{"formula": "AsGa₃N₂", "sg": "Cmc2₁", "xc": "r²SCAN+rVV10", "ΔH_mix relative to GaN (P63mc) and GaAs (P63mc) [meV/atom]": 175.8}